First-principles data

crystal & space group & case & functional & remark & result \\
\hline
Ba4 K2 Ni5 O18 Te1 & P-3m1, No. 164 & - & r²SCAN+U & - & density 5.42 g/cm³; energy above competing phases 43 meV/atom \\
AcTe & Fm-3m & - & r²SCAN+rVV10 & - & density 7.94 g/cm³; cohesive energy 4.94 eV/atom; states at Fermi level 0.617 per eV per atom \\
As1 Mg3 N1 & Cmcm, No. 63 & neutral N vacancy defect & r2SCAN & - & change of the net moment by a vacancy 0.00 μB \\
O3 Sr1 (100) surface & Aea2, No. 41 & - & r2SCAN & - & surface energy 0.55 J/m2 \\
As6 Ca8 Cd7 Se6 (001) surface & Pm, No. 6 & - & r²SCAN+rVV10 & - & surface energy 0.58 J/m2 \\
Cu7CoW8O32 & P1 & - & r2SCAN & - & formation energy -1.81 eV/atom \\
gahnite (ZnAl2O4) & - & - & HSE06 & - & calculated least direct gap 6.04 eV \\
Ga1 Te4 Y5 & P-1, No. 2 & - & r²SCAN+rVV10 & - & net magnetic moment 0.00 μB/atom \\
RaMnO3 & P63/mmc & - & r²SCAN+U & - & bulk modulus 90 GPa \\
F7 Ga1 O1 Zn3 & Imm2, No. 44 & - & HSE06 & - & calculated least direct gap 4.54 eV; calculated band gap with spin-orbit coupling 4.54 eV; density 4.97 g/cm³; energy above competing phases 41 meV/atom \\
Ni1 Pt3 (0001) surface & P-3m1, No. 164 & slab: large & r2SCAN & - & adsorption energy of Cl by r2SCAN -0.52 eV \\
Ti2BiO & Cmcm & - & r2SCAN & - & volume 17.8 Å³/atom \\
CuZnAlS3 & C2221 & - & r2SCAN & - & volume 18.9 Å³/atom \\
Ti6Pt7Ge3As4 & R3 & compare: mixture & PBEsol against the same mixture relaxed again & - & energy in PBEsol above the mixture of its competing phases 82 meV per atom \\
Al3 Co2 Fe3 (11-20) surface & R3m, No. 160 & - & r2SCAN & on (11−20), O next to Al and Fe, H to Co and Fe & energy of H2O's fragments side by side in r2SCAN -1.52 eV \\
Ag2 Ba3 O5 & Pbca, No. 61 & - & r2SCAN & - & net magnetic moment 0.00 μB/atom \\